DFT results

PtCu5 (P-3m1), (10-10) surface, 9.1 Å film; r²SCAN (remark: doubtful: it includes the strain energy of another functional's geometry); surface energy γ: 1.72 J/m²
(11-20)-oriented CuPt-ordered In0.5Ga0.5Sb surface, 8.9 Å film; GGA-PBEsol; surface energy γ: 0.45 J/m²
alpha-quartz GeO2 (P3221), (0001) surface, 5.8 Å film; GGA-PBE; surface energy γ: 1.58 J/m²
Cs2YAgF6 (Fm-3m), (110) surface, 6.6 Å film; r2SCAN+D3(BJ) (remark: doubtful: it includes the strain energy of another functional's geometry); surface energy γ: 0.39 J/m²
(010)-oriented Fe3CoNi2 surface (C2/m, monoclinic), 3.6 Å film; MEAM (force field); surface energy γ: 2.07 J/m²
TiIrO4 (Cmmm), (010) surface, 12.9 Å film; GGA-PBEsol; surface energy γ: 0.96 J/m²
(001)-oriented Cu3Al2 surface (C2/m, monoclinic), 5.2 Å film; r²SCAN (remark: doubtful: it includes the strain energy of another functional's geometry); surface energy γ: 1.60 J/m²
(10-10)-oriented wurtzite magnesium telluride surface, 11.9 Å film; r²SCAN (remark: doubtful: it includes the strain energy of another functional's geometry); surface energy γ: 0.35 J/m²
ZrN (P63/mmc), (10-10) surface, 5.5 Å film; WC; surface energy γ: 2.41 J/m²
(010)-oriented TaNbO5 surface (Cm, monoclinic), 7.7 Å film; PET-OMat-S (machine-learned potential); surface energy γ: 0.61 J/m²
InAlO3 (P63/mmc), (10-10) surface, 5.6 Å film; MACE-MPA-0+D3(BJ) (machine-learned potential); surface energy γ: 1.08 J/m²
(010)-oriented VCoCu surface (Imm2, orthorhombic), 7.0 Å film; GGA-PBE (remark: doubtful: it includes the strain energy of another functional's geometry); surface energy γ: 2.98 J/m²
(100)-oriented SnBi surface (I-4m2, tetragonal), 9.3 Å film; r²SCAN (remark: doubtful: it includes the strain energy of another functional's geometry); surface energy γ: 0.35 J/m²
(001)-oriented rock-salt zinc monoxide surface, 8.5 Å film; GGA-PBEsol; surface energy γ: 0.76 J/m²
Ni2AsBi (P-6m2), (11-20) surface, 5.7 Å film; GGA-PBEsol; surface energy γ: 1.03 J/m²
(100)-oriented monoclinic scandium sesquioxide surface, 17.2 Å film; GGA-PBEsol; surface energy γ: 1.20 J/m²
(11-20)-oriented InAl2Sb3 surface (P3m1, trigonal), 9.0 Å film; PBEsol+D3 (remark: doubtful: it includes the strain energy of another functional's geometry); surface energy γ: 0.68 J/m²
SnC (P3m1), (11-20) surface, 3.5 Å film; LDA (remark: doubtful: it includes the strain energy of another functional's geometry); surface energy γ: 1.05 J/m²
(11-20)-oriented ordered Mg0.5Cd0.5Te surface (P3m1, trigonal), 4.6 Å film; WC (remark: doubtful: it includes the strain energy of another functional's geometry); surface energy γ: 0.31 J/m²
monoclinic HfO2 (P21/c), (001) surface, 7.8 Å film; GGA-PBE (remark: doubtful: it includes the strain energy of another functional's geometry); surface energy γ: 1.29 J/m²
(11-20)-oriented CoCuSn2 surface (P-3m1, trigonal), 6.0 Å film; PET-OMat-S (machine-learned potential); surface energy γ: 1.06 J/m²
(100)-oriented ordered Mg0.8Zn0.2O surface (C2/m, monoclinic), 8.6 Å film; GGA-PBEsol; surface energy γ: 3.09 J/m²
(001)-oriented WMo2Si6 surface (C222, orthorhombic), 19.7 Å film; PET-OMat-S (machine-learned potential); surface energy γ: 1.61 J/m²
BiP (bismuth monophosphide) (R3m, rhombohedral), (11-20) surface, 8.1 Å film; GGA-PBE (remark: doubtful: it includes the strain energy of another functional's geometry); surface energy γ: 0.32 J/m²